vdW-DF3-opt2 run on ordered HfS₀.₅SeTe₀.₅ in Pm finished: volume = 26 Å³ per atom
optB88-vdW run on Nb3SeTe8 in C2/m, +3.38% shear strain between [100] and [010] finished: density of states within about 0.4 eV of the Fermi level = 0.749 states/eV per atom, energy relative to the unstrained cell = 0.919 meV/atom, shear stress = 0.295 GPa
DFT-PBEsol run on Zn₂MgO₃ in I-4m2, pressurized to 6 GPa finished: volume = 11 Å³ per atom
PET-MAD-S 1.6 (machine-learned potential) run on RbIr2As2 in I4/mmm finished: volume = 23 Å³ per atom
vdW-DF run on Tl2AlGaS4 in I-42m finished: calculated band gap = 0.0 eV
PBEsol on HSE06 bands + spin-orbit coupling run on Al₂CaC₂ in P-3m1, biaxially strained by -1.2% in the (0001) plane finished: electron mobility at 300 K (mean over directions) = 190.3 cm²/(V s), electron mobility at 300 K (in the strained plane, on average) = 252.8 cm²/(V s), electron mobility at 300 K (normal to the strained plane) = 65.36 cm²/(V s), hole mobility at 300 K (mean over directions) = 81.14 cm²/(V s), hole mobility at 300 K (in the strained plane, on average) = 96.40 cm²/(V s), hole mobility at 300 K (normal to the strained plane) = 50.60 cm²/(V s)
DFT-PBEsol run on Pt₄Cu in Fmmm finished: volume = 14 Å³ per atom
PET-MAD-S 1.6 (machine-learned potential) run on ordered Ga₀.₂Sc₀.₆Al₀.₂N in P1 finished: volume = 13 Å³ per atom
SCAN run on RhIr in R-3m finished: density of states within about 0.2 eV of the Fermi level = 1.014 states/eV per atom, mean Fermi velocity = 6.629 10⁵ m/s
DFT-PBEsol run on In₄As₂NP in Cm, uniaxial strain ∥ [001]: +2% (remark: without LO-TO splitting) finished: highest zone-center phonon frequency = 444 cm⁻¹
PET-OMat-S (machine-learned potential) run on SnCu₂ in Fd-3m finished: volume = 16 Å³ per atom
DFT-PBEsol run on AgYSi in P-6m2 finished: resistivity times mean free path, ρλ (mean over directions) = 13.57 10⁻¹⁶ Ω m², resistivity times mean free path, ρλ (in the basal plane) = 19.74 10⁻¹⁶ Ω m², resistivity times mean free path, ρλ (along c) = 8.348 10⁻¹⁶ Ω m², Poisson's ratio (Hill average) = 0.258, longitudinal speed of sound in a polycrystal = 5.104 km/s, transverse speed of sound in a polycrystal = 2.915 km/s
DFT-PBEsol run on InIr₂W in P4/mmm finished: density of states within about 0.2 eV of the Fermi level = 0.437 states/eV per atom, mean Fermi velocity = 6.987 10⁵ m/s, shear modulus (Hill average) = 116.7 GPa, Young's modulus (Hill average) = 303.7 GPa, elastic constant C11 = 495.1 GPa, elastic constant C12 = 119.4 GPa
DFT-HSE06 run on ordered IrNiGe₀.₅Si₀.₅ in P4mm finished: calculated band gap = 0.0 eV
DFT (LDA) run on Ga₂STe₂ in Imm2 (remark: doubtful: it includes the strain energy of another functional's geometry) finished: formation energy = -0.4 eV per atom
SevenNet-l3i5 (machine-learned potential) run on ScNaGeO₄ in I-4 finished: shear modulus (Hill average) = 17.79 GPa, Young's modulus (Hill average) = 46.29 GPa, elastic constant C11 = 53.01 GPa, elastic constant C12 = 24.38 GPa, elastic constant C13 = 34.17 GPa, elastic constant C33 = 62.74 GPa